First-principles data

amorphous Si3N4, surface groups: 4.3 NH2/nm² + 4.3 NH/nm², reaction [C4H7O2]* + MoO2Cl2 → Cl* + [C4H7O2]MoO2Cl at a full inhibitor layer of butanoic acid (bound by nPrCOOH + NH2* → C4H7O2* + NH3; 4.3 per nm²), less one molecule per cell,, cell footprint 1.16 nm² | optB88-vdW//r2SCAN+rVV10 (remark: not checked against measurements; an unconfirmed saddle; its edge-sharing tetrahedra may be unusually reactive; one patch of a glass that a learned potential made; the slab has a lower form) | apparent activation energy relative to the separated reactants 0.78 eV | energy barrier with respect to the adsorbed state 1.66 eV
SiOCH, modeled as methylated amorphous SiO2 with 2.8 Si-CH3 and 1.4 OH per nm², reaction O-H* + Ru(EtCp)2 → O-Ru(EtCp)* + EtCpH (Ru(EtCp)2 = bis(ethylcyclopentadienyl)ruthenium) at a full inhibitor layer of (dimethylamino)dimethyl(3,3,3-trifluoropropyl)silane (bound by SiMe2(C2H4CF3)(NMe2) + H* → SiC5H10F3* + C2H7N; 0.7 per nm²), cell footprint 1.45 nm² | optB88-vdW//r2SCAN+rVV10 (remark: not checked against measurements; an unconfirmed saddle; includes a rearrangement of the surface; one patch of a glass that a learned potential made; the slab may have a lower form) | apparent activation energy relative to the separated reactants 1.49 eV | energy barrier with respect to the adsorbed state 2.49 eV | ΔETS = ETS(with inhibitor) − ETS(without inhibitor), best site on each surface 0.68 eV